DFT results

We ran SCAN on BaAg2As2 in I4/mmm (+1.5% uniaxial strain along [100]) and found that its D(E) averaged from about 0.2 eV below to about 0.2 eV above EF is 0.345 states/eV per atom.
We ran GGA-PBE on GaAl2PAs2 in Imm2 and found that its lowest zone-center optical phonon frequency (negative if imaginary) is 94.56 cm⁻¹.
We ran HSE06@PBE on Ga3AlAs4 in I-42m (+1% uniaxial strain along [100]) and found that its calculated band gap Eg is 1.4 eV. In experiments on Ga0.75Al0.25As (alloy, F-43m), the band gap is 1.81 eV (film, 300 K, direct, reflectivity).
We ran GGA-PBEsol on cubic LaAlO3 (+1% biaxial strain in the (001) plane, other dimensions held) and found that its average electron effective mass is 0.53 m_0.